Y2Ni3AgGe4 in P-4m2 was studied in r2SCAN meta-GGA, where its volume-normalised absorption cross-section of a small spherical particle in water over 400–700 nm equals 19 μm²/μm³ and its volume-normalised absorption cross-section of a small spherical particle in water over 700–1350 nm equals 6.7 μm²/μm³.